compound; space group; system; method; remark; result
B₈PAs₆Sb; Cm; neutral missing As atom (site 4 of 6), 32-atom cell, from the pure elements; r²SCAN+D3(BJ)-ATM; doubtful: it includes the strain energy of another functional's geometry; defect formation energy 5.96 eV
scandium copper selenide (ScCuSe₂); -; (110) slab, about 11 Å thick (on the ordered crystal's own axes), with S for the outermost Se; HSEsol; -; CBM depth below vacuum 3.91 eV
aluminum vanadium oxide (AlVO₄); F4̄3m; substitutional Ge on the vanadium site, 1 in 4; LDA+U; doubtful; "net magnetic moment of the simulation cell (spin only) 0.202 μB; maximum local spin moment 0.037 μB"
uranium copper antimonide (UCuSb₂); P4/nmm; -; N12; -; magnetization M 0.61 μB per atom
K₂SiF₂Br₂Cl₂; Fmmm; -; DFT-PBEsol; -; highest Gamma-point phonon wavenumber of the calculated cell 845.3 1/cm
Hg₂ZnSeTe₂; P3m1; neutral missing Hg atom (next to 1 Se and 3 Te), 24-atom cell; DFT (r2SCAN); -; "mean radial shift ⟨Δr⟩ of the defect's first neighbours (negative if inward) -0.289 angstrom; max. displacement of host atoms 0.330 angstrom"
HfFeCoGa intermetallic; F4̄3m; substitutional Ni on the Co site, 1 in 8; r²SCAN+rVV10+SOC; -; average DOS within approximately ±0.4 eV of the Fermi level 0.452 states/eV per atom
lead iron tin oxide (PbFe₂SnO₆); Pmn2₁; (1 1 0)-oriented surface, 8.9 Å film; hybrid DFT (HSE06); not the ground state; maximum local spin moment 4.075 μB
strontium magnesium platinum silicide (SrMg₂PtSi); I4mm; (1 0 0)-oriented surface, 8.8 Å film; r²SCAN+D3(BJ); -; γ_surf 1.27 J/m^2
yttrium iron carbide (YFeC); P4₂/mmc; substitutional Sr on the Y site, 1 in 8; TM; doubtful; net magnetic moment of the simulation cell (spin only) 9.717 μB
Zn₅S₂Te₃(1 0 0) slab; I4̄m2; 8.2 Å film; r²SCAN+rVV10; -; CBM depth below vacuum 3.43 eV
hafnium zirconium niobium nitride (HfZr₂NbN₄); I4̄m2; neutral missing Hf atom, 32-atom cell; AM05; doubtful; average DOS within approximately ±0.4 eV of the Fermi level 0.318 states/eV per atom
Pd₁₁PtAl₄ intermetallic; Amm2; -; DFT-PBEsol; -; "reflectivity at 589 nm 62.89 %; refractive index at 589 nm 3.399; extinction coefficient at 589 nm 4.158; refractive index at 193 nm 1.500; extinction coefficient at 193 nm 1.511"
mercury iodide (HgI₂); -; neutral missing Hg atom in a sheet, 24-atom cell; DFT (r2SCAN); doubtful; CBM depth below vacuum 4.68 eV
Zr₅CoPb₃ intermetallic; P6₃/mcm; -; DFT (r2SCAN); -; average DOS within approximately ±0.4 eV of the Fermi level 0.834 states/eV per atom
Rb2TiF5; Immm; (100) surface, 10.0 Å film; optB88-vdW; -; magnetization M 0.12 μB per atom